Formula & Space group & Functional & Bulk modulus [GPa] \\
\hline
Sn$_2$PtRh$_2$ & Cmc2$_1$, no. 36 & r²SCAN & 161 \\
Nb$_6$ZnS$_8$ & P$\bar{3}$, no. 147 & r²SCAN & 94 \\
Bi$_2$GdO$_4$Cl & P4/mmm, no. 123 & r²SCAN & 76 \\
Ir$_3$CrLa$_2$P$_4$ & P$\bar{4}$m2, no. 115 & r²SCAN & 156 \\
Sn$_2$Zn$_3$Ir$_2$ & P6$_3$/mmc, no. 194 & r²SCAN & 141 \\
Zn$_2$Cu$_2$Ca$_3$As$_4$ & P$\bar{3}$m1, no. 164 & r²SCAN & 68 \\
GaRuMg$_2$Ba & P4/mmm, no. 123 & r²SCAN & 55 \\
SnTi$_4$SbN$_2$ & P$\bar{6}$m2, no. 187 & r²SCAN & 150 \\